r2SCAN with independent particles and HSE06's gap, at long wavelengths run on orthorhombic AgYS2 (Pnma) finished: independent-particle birefringence Δn in the long-wavelength limit = 0.073, zero-frequency IPA refractive index n(0) = 2.46
the Bethe-Salpeter equation (on r2SCAN's bands, from G0W0's gap) run on trigonal In2Cs2Sb2O7 (P-3m1), gap: G0W0 finished: theoretical optical gap (first bright exciton, based on the G₀W₀ band gap) = 3.95 eV